Computed values

formula & case & functional & remark & vertical PL energy, conduction band electron captured by the defect at q = 0 [eV] & vertical optical ionization energy, electron to the conduction band, initial charge state -1 [eV] & Eem^vert (h⁺ capture, initial q = -1) [eV] & vertical photoionization energy for hole emission from charge state 0 [eV] \\
\hline
diamond cubic Si & Au_Si-C_Si associate, overall spin moment 1 μB when the defect charge is 0, 2 μB when it is -1 & r²SCAN & the spin is unsure; such energies were too low in their lab check & 0.26 & 0.41 & 0.37 & 0.51 \\